ZnGa2Se4(100) contacted by Nb(110) | r²SCAN+rVV10 with HSE06 band edges (remark: this method failed a lab check: a barrier's change between two metals on one substrate) | n-type SBH 1.19 eV | p-type SBH 1.23 eV